Calculated properties

* ordered Ge0.25Si0.75 (P-4m2, No. 115), Ni atom occupying a Si lattice site, at the 1c lattice site of an ordered alloy, surrounded by 4 silicon atoms averaging 2.36 Å from the site: DD-RSH-CAM nearest-neighbor Ni-Si distance (charge state 0) 2.36 Å, off-center distance of the Ni dopant, charge state 0 0.22 Å, nearest-neighbor Ni-Si distance (charge state -1) 2.36 Å, off-center distance of the Ni dopant, charge state -1 0.19 Å, nearest-neighbor Ni-Si distance (charge state -2) 2.36 Å, off-center distance of the Ni dopant, charge state -2 0.16 Å
* 4H-CSi, Ni atom occupying a C lattice site, site 2a, first coordination shell 4 × Si, average site–Si distance 1.89 Å: r2SCAN meta-GGA nearest-neighbor Ni-Si distance (charge state +2) 2.11 Å, off-center distance of the Ni dopant, charge state +2 1.31 Å